Formula, Symmetry, Case, Method, Remark, Formation energy E_f [eV]
AgGeTaO5, "C2/c, monoclinic", "neutral silver vacancy (VAg), 32-atom cell, from the pure elements", DFT-HSE06, doubtful: it includes the strain energy of another functional's geometry, 1.54
Pb7S2Se2Te3, "C2/m, monoclinic", "neutral tellurium on the selenium site (TeSe), 42-atom cell, from the pure elements", PET-OMAD-S (machine-learned potential), -, 0.40
TiMnF6, "R-3, rhombohedral", "neutral titanium interstitial (Ti(i)), 32-atom cell, from the pure elements", GAM, doubtful: it includes the strain energy of another functional's geometry, 0.53
TiHfN, "P3m1, trigonal", "neutral titanium on the hafnium site (TiHf), 27-atom cell, from the pure elements", DFT-r2SCAN, -, -0.15